Formula & Space group & System & Functional & DOS within ~0.4 eV of EF [states/eV per atom] \\
\hline
Ca2MgNi2 & C2/m & - & PBEsol & 0.492 \\
BiSbAs₂ & #160 & germanium at the antimony position, substituted fraction x = 1/7 & r²SCAN+D3(BJ) & 0.156 \\
Sr₄PtAg intermetallic & #123 & cadmium at the silver position, substituted fraction x = 1/4 & r²SCAN+SOC & 0.721 \\
Zr₃TaWC₅ (zirconium tantalum tungsten carbide) & #8 & neutral zirconium vacancy (site 2 of 3), periodic cell with 30 atoms & vdW-DF-C09 & 0.345 \\